Calculated properties

crystal & system & method & remark & F$_{restore}$ on the departing fragment, t = 13.13 fs [eV/Å] & F$_{restore}$ on the departing fragment, t = 23.66 fs [eV/Å] & F$_{restore}$ on the departing fragment, t = 37.04 fs [eV/Å] & F$_{restore}$ on the departing fragment, t = 51.36 fs [eV/Å] & F$_{restore}$ on the departing fragment, t = 68.49 fs [eV/Å] & F$_{restore}$ on the departing fragment, t = 88.5 fs [eV/Å] \\
\hline
m-HfO$_{2}$(-111) surface, modified from bare by replacing O with 2 F (5.3 nm⁻²) & recoil ejection of HfF from the surface, single-trajectory MD, 20.54 eV recoil of the whole HfF group along the outward surface normal, 3 Hf-O and 4 Hf-F bonds to the surface, Hf 1.86 Å below the highest atom, 1.31 nm² cell, 0 K, departing fragment including ligands taken along by the kicked atoms and excluding any that broke off & r2SCAN molecular dynamics & may be off, as the trajectory didn't conserve energy well & 3.70 & 5.56 & 7.25 & 7.73 & 4.32 & 5.69 \\